Computed values

Task: estimate the DFT-HSE06 result for rhombohedral ordered In0.5Al0.5P0.5Sb0.5(11-20) in #160 (4.2 Å thin film).
Answer: VBM depth below vacuum 5.75 eV

Task: estimate the HISS+SOC result for a 2D form of monoclinic ordered MoS0.5Te1.5 in #12 (N = 4 layers).
Answer: VBM depth below vacuum 4.78 eV

Q: What does HISS give for rhombohedral Br2IK(11-20) in #166 (7.9 Å thin film)?
A: The VBM depth below vacuum is 6.86 eV.

Q: What does r2SCAN+SOC give for orthorhombic BaIrP(001) in #64 (3.8 Å thin film)?
A: The VBM depth below vacuum is 4.38 eV.

Task: estimate the TASK result for rhombohedral Mg3O8V2(0001) in #166 (9.1 Å thin film).
Answer: VBM depth below vacuum 7.07 eV

Task: estimate the PBEsol+U result for monoclinic O6SrV2(001) in #15 (8.4 Å thin film).
Answer: VBM depth below vacuum 6.26 eV

Q: What does DFT-PBEsol give for the (110) surface of InGa2AlO6 in C2/c (13.0 Å film)?
A: The VBM depth below vacuum is 6.76 eV.

Task: estimate the DFT-HSE06 result for monoclinic InNbO4(001) in #12 (13.3 Å thin film).
Answer: VBM depth below vacuum 9.34 eV

Q: What does DFT-r2SCAN give for tetragonal ordered Ga0.8Al0.2Sb(100) in #119 (4.3 Å thin film)?
A: The VBM depth below vacuum is 5.11 eV.

Task: estimate the HISS+SOC result for the (11-20) surface of In3Ga2P2Sb3 in R3m (8.6 Å film).
Answer: VBM depth below vacuum 5.25 eV

Task: estimate the HISS result for a 2D form of orthorhombic MgO2Sn in #25 (N = 2 layers) (remark: doubtful).
Answer: VBM depth below vacuum 4.24 eV

Task: estimate the DFT-HSE06 result for monoclinic AgCsS3(001) in #15 (10.3 Å thin film).
Answer: VBM depth below vacuum 5.18 eV

Task: estimate the DFT-r2SCAN result for orthorhombic CaLiSb(001) in #62 (4.1 Å thin film).
Answer: VBM depth below vacuum 3.38 eV

Q: What does DFT-HSE06 give for a 2D form of CuF3?
A: The VBM depth below vacuum is 11.72 eV.

Q: What does r2SCAN+rVV10 give for a 2D form of monoclinic ordered PtSe1.5Te0.5 in #12 (1 monolayer)?
A: The VBM depth below vacuum is 5.39 eV.

Q: What does DFT-PBEsol give for tetragonal BeCd2SeTe2(100) in #119 (6.4 Å thin film)?
A: The VBM depth below vacuum is 5.12 eV.